## surface reaction HCHO(ads) → HCO(ads) + H(ads) on Mo(110) precovered with 2.3 ethylcyclopentadienyl groups per nm², cell cross-section 1.75 nm^2
r²SCAN+rVV10//rev-vdW-DF2 results
remark: the same calculation in rev-vdW-DF2 missed its lab check on clean surfaces' barriers
intrinsic activation energy of the surface step, from the adsorbed reactant: 0.72 eV
reverse activation energy relative to the separately adsorbed products: 1.08 eV

## interstitial O in amorphous InGaZnO4 of low density (4.75 g/cm³), at a site where it rests at charge 0 as a peroxide ion, with O bonded to Zn at 1.92 Å, In at 2.20 Å, and O bonded to In at 2.14 Å, In at 2.31 Å
r2SCAN results
remark: a learned potential made the glass; not checked against measurements, and a related check on crystals missed; a single hole may be bound too weakly; one site in one model; includes a lasting rearrangement of the glass
U_eff: -0.93 eV

## a single Ta adatom on monolayer h-BN
transition-state theory on HSE06//r²SCAN+rVV10 with r²SCAN+rVV10's prefactor results
remark: the same calculation in r2SCAN+rVV10 missed its lab check on barriers; functionals disagree on its spin
hop frequency per pathway in the easiest direction at 25 °C: 2.8e+07 s⁻¹
hop frequency per pathway in the easiest direction at 100 °C: 2e+08 s⁻¹
hop frequency per pathway in the easiest direction at 250 °C: 1.8e+09 s⁻¹
hop frequency per pathway in the easiest direction at 400 °C: 6.4e+09 s⁻¹

## hexagonal gallium(III) nitride, mercury on the gallium site (HgGa), charge 0, spin 1/2, about Cs symmetry, nucleus: Hg with 4 N at 2.17 to 2.32 Å, part of the defect, 2.32 Å from the atom with the most spin
r²SCAN on HSE06 geometries results
site spin magnetisation (Voronoi-cell integration): 0.072 electrons

## a-In–Ga–Zn–O with cation ratio In:Ga:Zn = 3:1:1, In atom (bonded to 5 O at 2.09 to 2.23 Å), defect-free quenched configuration #5
r²SCAN with semicore states results
remark: such values missed their lab check, which had only other elements; a learned potential made the glass
¹¹⁵In quadrupole coupling C_Q (eQV_zz/h): -228 MHz

## clean Si-Co-Si trilayer-terminated CoSi<sub>2</sub>(111), I atom (in I2Si; bonded to Si, and to Co of the surface) of reacted SiI4 (split into I2Si (on Co and Si) and 2 × I (on Co and Si)), coverage 0.91 × 10¹⁴ cm⁻²
PBEsol ΔSCF on r²SCAN+rVV10 geometries results
remark: not checked against measurements; other products may be lower
ΔBE(I 3d5/2) vs. I bonded to Si in SiI<sub>4</sub>(g) (adsorbate-free surface work function Φ added): -1.25 eV

## baddeleyite (zirconium oxide), technetium on the zirconium site (TcZr), spin state with total moment 2 μB for defect charge -1 and 1 μB for defect charge -2
DD-r²SCAN + one-dimensional multiphonon theory with HSE06 coupling results
remark: the spin is unsure; such values missed their lab check badly, and real capture can be far faster
electron-capture cross section of the -1 charge state at 300 K, direct multiphonon process: 5.6e-17 cm²

## rearranged form of fluorinated wurtzite ZnO(10-10), with F, recoil ejection of Zn from the surface, Zn kicked along the outward surface normal, bonded by 4 Zn-F and 1 Zn-O bonds, 1.34 Å beneath the topmost atom, 1.34 nm² supercell, T = 0 K
RPBE on r²SCAN geometries results
remark: not checked against measurements
E<sub>removal</sub> (neutral Zn to infinite separation, unrelaxed): 6.78 eV

## rock-salt magnesia, gallium–lithium complex (GaMg–LiMg), charge -1, spin 1/2, about C2v symmetry, nucleus: Li with 6 O at 2.10 to 2.21 Å, part of the defect, 2.9 Å from the atom with the most spin
DD-PBE0 on HSE06 geometries results
remark: this charge is never the stable one
⁷Li isotropic hyperfine coupling constant: 0.66 MHz
axial component b of the ⁷Li hyperfine tensor (A∥ = A<sub>iso</sub> + 2b): 0.55 MHz
e²qQ/h for ⁷Li: -0.04 MHz
site spin magnetisation (Voronoi-cell integration): 0.000 electrons

## gaseous SeMe(NCO), name: (isocyanato)(methyl)selenium
binary-encounter-Bethe (BEB) theory on G0W0 levels//ωB97X-D3(BJ) results
remark: not checked against measurements
total electron-impact ionization cross section Q<sub>ion</sub>(70 eV): 11.8 Å²
total electron-impact ionization cross section Q<sub>ion</sub>(100 eV): 11.6 Å²
total electron-impact ionization cross section Q<sub>ion</sub>(200 eV): 9.28 Å²
total electron-impact ionization cross section Q<sub>ion</sub>(500 eV): 5.48 Å²
total electron-impact ionization cross section Q<sub>ion</sub>(1000 eV): 3.33 Å²

## bare Co(0001), C atom (in CH3; bonded to 3 H, and to 3 Co of the surface) of the adsorbed product of the step AlMe3 → AlMe2* + Me*, coverage 1.19 per nm²
r²SCAN+rVV10 results
remark: the product may have lower forms
C–H bond length: 1.11 Å
C–Co(surf) bond length: 2.16 Å
vertical position with respect to the top non-H surface atom prior to adsorption: 1.7 Å

## hafnium diboride (HfB<sub>2</sub>) (P6/mmm, no. 191), fluorine interstitial defect (F<sub>i</sub>), at 1 bar F<sub>2</sub>, assuming no compound formation
RPBE on rescaled r²SCAN geometries results
remark: not checked against measurements
base-10 logarithm of the solid solubility of fluorine at 100 °C in atoms per matrix atom: -54.3
base-10 logarithm of the solid solubility of fluorine at 400 °C in atoms per matrix atom: -32.3
base-10 logarithm of the solid solubility of fluorine at 800 °C in atoms per matrix atom: -22.0